DFT results

Ca2GdO3 (P-3m1) by r2SCAN (remark: not the ground state) => bulk modulus 128 GPa